Calculations on ZrNBr [Pmmn] with DD-r²SCANH with spin-orbit coupling yield a theoretical E<sub>g</sub> of 3.50 eV.

Calculations on Ag<sub>2</sub>AsOF<sub>5</sub> [Imm2] with HSE06 yield a theoretical E<sub>g</sub> of 3.26 eV.

With HSE06, we obtain for Si<sub>3</sub>Cl<sub>4</sub>F<sub>4</sub> [P1] a theoretical E<sub>g</sub> of 2.87 eV.

With r²SCAN, we obtain for monoclinic Cs2TeSeS [Cm] a theoretical E<sub>g</sub> of 1.29 eV.

With r²SCAN+rVV10, we obtain for NbSb [P63/mmc] a theoretical E<sub>g</sub> of 0.00 eV.

Calculations on BaPd2Sn [P63/mmc] with r²SCAN yield a theoretical E<sub>g</sub> of 0.00 eV.

With HSE06, we obtain for Tl<sub>2</sub>SiCl<sub>6</sub> [Fm-3m] a theoretical E<sub>g</sub> of 3.87 eV.

Calculations on Cs<sub>2</sub>WO<sub>4</sub> [P-3m1] with HSE06 yield a theoretical E<sub>g</sub> of 6.18 eV.